Simulation summary

[scalar-relativistic Hartree-Fock] pair of neutral Cl and Cu atoms in vacuum, lowest state found, head-on (180° c.m. scattering), c.m. energies (remark: not checked against measurements): r_min(E = 1 eV) = 1.636 angstrom, r_min(E = 3 eV) = 1.552 angstrom, r_min(E = 10 eV) = 1.382 angstrom, r_min(E = 30 eV) = 1.163 angstrom, r_min(E = 100 eV) = 0.898 angstrom, r_min(E = 300 eV) = 0.692 angstrom
[scalar-relativistic LDA] pair of neutral Se and Te atoms in vacuum, lowest state found, head-on (180° c.m. scattering), c.m. energies (remark: not checked against measurements): r_min(E = 1000 eV) = 0.671 angstrom, r_min(E = 3000 eV) = 0.4735 angstrom
[scalar-relativistic MP2] pair of neutral Ni and Ru atoms in vacuum, lowest state found, head-on (180° c.m. scattering), c.m. energies (remark: not checked against measurements; far from CCSD(T), as second order isn't enough): r_min(E = 1 eV) = 1.602 angstrom, r_min(E = 3 eV) = 1.530 angstrom, r_min(E = 10 eV) = 1.404 angstrom
[scalar-relativistic MP2] pair of neutral He and F atoms in vacuum, lowest state found, head-on (180° c.m. scattering), c.m. energies (remark: not checked against measurements): r_min(E = 1000 eV) = 0.1308 angstrom, r_min(E = 3000 eV) = 0.0605 angstrom
[scalar-relativistic PBE0] pair of neutral Kr and Ir atoms in vacuum, lowest state found, head-on (180° c.m. scattering), c.m. energies (remark: not checked against measurements): r_min(E = 300 eV) = 0.941 angstrom, r_min(E = 1000 eV) = 0.696 angstrom, r_min(E = 3000 eV) = 0.512 angstrom
[scalar-relativistic LDA] pair of neutral Na and Si atoms in vacuum, lowest state found, head-on (180° c.m. scattering), c.m. energies (remark: not checked against measurements): r_min(E = 1000 eV) = 0.3526 angstrom, r_min(E = 3000 eV) = 0.2169 angstrom
[scalar-relativistic LDA] pair of neutral B and Si atoms in vacuum, lowest state found, head-on (180° c.m. scattering), c.m. energies (remark: not checked against measurements): r_min(E = 1000 eV) = 0.2675 angstrom, r_min(E = 3000 eV) = 0.1446 angstrom
[scalar-relativistic r2SCAN] pair of neutral Sn and Re atoms in vacuum, lowest state found, head-on (180° c.m. scattering), c.m. energies (remark: not checked against measurements; lacks spin-orbit coupling, which matters here): r_min(E = 1 eV) = 1.999 angstrom, r_min(E = 3 eV) = 1.919 angstrom, r_min(E = 10 eV) = 1.756 angstrom, r_min(E = 30 eV) = 1.532 angstrom, r_min(E = 100 eV) = 1.246 angstrom
[scalar-relativistic Hartree-Fock] pair of neutral K and Tl atoms in vacuum, lowest state found, head-on (180° c.m. scattering), c.m. energies (remark: not checked against measurements): r_min(E = 300 eV) = 0.883 angstrom, r_min(E = 1000 eV) = 0.638 angstrom, r_min(E = 3000 eV) = 0.447 angstrom
[scalar-relativistic CCSD(T)] pair of neutral S and Y atoms in vacuum, lowest state found, head-on (180° c.m. scattering), c.m. energies (remark: not checked against measurements): r_min(E = 1000 eV) = 0.531 angstrom, r_min(E = 3000 eV) = 0.3574 angstrom
[scalar-relativistic ωB97M-V] pair of neutral Co and Ba atoms in vacuum, lowest state found, head-on (180° c.m. scattering), c.m. energies (remark: not checked against measurements): r_min(E = 1000 eV) = 0.629 angstrom, r_min(E = 3000 eV) = 0.4522 angstrom
[scalar-relativistic PBE0] pair of neutral H and Kr atoms in vacuum, lowest state found, head-on (180° c.m. scattering), c.m. energies (remark: not checked against measurements): r_min(E = 1 eV) = 1.736 angstrom, r_min(E = 3 eV) = 1.355 angstrom, r_min(E = 10 eV) = 0.990 angstrom, r_min(E = 30 eV) = 0.735 angstrom, r_min(E = 100 eV) = 0.493 angstrom, r_min(E = 300 eV) = 0.3065 angstrom
[scalar-relativistic PBE0] an isolated pair of neutral K and Fe atoms, lowest electronic state found, head-on collision, by centre-of-mass energy (remark: not checked against measurements): r_min(E = 1000 eV) = 0.4914 angstrom, r_min(E = 3000 eV) = 0.3288 angstrom
[scalar-relativistic r2SCAN] an isolated pair of neutral H and Cl atoms, lowest electronic state found, head-on collision, by centre-of-mass energy (remark: not checked against measurements): r_min(E = 1 eV) = 0.885 angstrom, r_min(E = 3 eV) = 0.844 angstrom, r_min(E = 10 eV) = 0.746 angstrom, r_min(E = 30 eV) = 0.606 angstrom, r_min(E = 100 eV) = 0.415 angstrom, r_min(E = 300 eV) = 0.2434 angstrom
[scalar-relativistic Hartree-Fock] pair of neutral Cl and Ir atoms in vacuum, lowest state found, head-on (180° c.m. scattering), c.m. energies (remark: not checked against measurements; lacks spin-orbit coupling, which matters here): r_min(E = 1 eV) = 1.818 angstrom, r_min(E = 3 eV) = 1.720 angstrom, r_min(E = 10 eV) = 1.537 angstrom, r_min(E = 30 eV) = 1.321 angstrom, r_min(E = 100 eV) = 1.063 angstrom
[scalar-relativistic MP2] pair of neutral Ti and Cr atoms in vacuum, lowest state found, head-on (180° c.m. scattering), c.m. energies (remark: not checked against measurements; far from CCSD(T), as second order isn't enough): r_min(E = 1 eV) = 1.289 angstrom, r_min(E = 3 eV) = 1.264 angstrom, r_min(E = 10 eV) = 1.196 angstrom, r_min(E = 30 eV) = 1.073 angstrom
[scalar-relativistic PBE0] pair of neutral Ru and Pd atoms in vacuum, lowest state found, head-on (180° c.m. scattering), c.m. energies (remark: not checked against measurements): r_min(E = 1000 eV) = 0.693 angstrom, r_min(E = 3000 eV) = 0.4944 angstrom
[scalar-relativistic CCSD(T)] an isolated pair of neutral B and Re atoms, lowest electronic state found, head-on collision, by centre-of-mass energy (remark: not checked against measurements; lacks spin-orbit coupling, which matters here): r_min(E = 1 eV) = 1.438 angstrom, r_min(E = 3 eV) = 1.373 angstrom, r_min(E = 10 eV) = 1.236 angstrom, r_min(E = 30 eV) = 1.056 angstrom, r_min(E = 100 eV) = 0.822 angstrom, r_min(E = 300 eV) = 0.616 angstrom
[scalar-relativistic ωB97M-V] pair of neutral Be and Te atoms in vacuum, lowest state found, head-on (180° c.m. scattering), c.m. energies (remark: not checked against measurements): r_min(E = 1000 eV) = 0.3747 angstrom, r_min(E = 3000 eV) = 0.2334 angstrom
[scalar-relativistic ωB97M-V] pair of neutral Sn and Pt atoms in vacuum, lowest state found, head-on (180° c.m. scattering), c.m. energies (remark: not checked against measurements; lacks spin-orbit coupling, which matters here): r_min(E = 1 eV) = 1.893 angstrom, r_min(E = 3 eV) = 1.835 angstrom, r_min(E = 10 eV) = 1.702 angstrom, r_min(E = 30 eV) = 1.517 angstrom, r_min(E = 100 eV) = 1.260 angstrom, r_min(E = 300 eV) = 1.009 angstrom
[scalar-relativistic LDA] an isolated pair of neutral Ge and Tc atoms, lowest electronic state found, head-on collision, by centre-of-mass energy (remark: not checked against measurements): r_min(E = 1 eV) = 1.693 angstrom, r_min(E = 3 eV) = 1.642 angstrom, r_min(E = 10 eV) = 1.520 angstrom, r_min(E = 30 eV) = 1.335 angstrom, r_min(E = 100 eV) = 1.083 angstrom, r_min(E = 300 eV) = 0.845 angstrom
[scalar-relativistic ωB97M-V] pair of neutral Tc and Rh atoms in vacuum, lowest state found, head-on (180° c.m. scattering), c.m. energies (remark: not checked against measurements): r_min(E = 1 eV) = 1.757 angstrom, r_min(E = 3 eV) = 1.667 angstrom, r_min(E = 10 eV) = 1.516 angstrom, r_min(E = 30 eV) = 1.343 angstrom, r_min(E = 100 eV) = 1.121 angstrom, r_min(E = 300 eV) = 0.908 angstrom
[scalar-relativistic ωB97M-V] an isolated pair of neutral Ag and I atoms, lowest electronic state found, head-on collision, by centre-of-mass energy (remark: not checked against measurements): r_min(E = 1 eV) = 1.980 angstrom, r_min(E = 3 eV) = 1.894 angstrom, r_min(E = 10 eV) = 1.718 angstrom, r_min(E = 30 eV) = 1.497 angstrom, r_min(E = 100 eV) = 1.229 angstrom, r_min(E = 300 eV) = 0.988 angstrom
[scalar-relativistic ωB97M-V] pair of neutral Mn and Tc atoms in vacuum, lowest state found, head-on (180° c.m. scattering), c.m. energies (remark: not checked against measurements): r_min(E = 1000 eV) = 0.596 angstrom, r_min(E = 3000 eV) = 0.4146 angstrom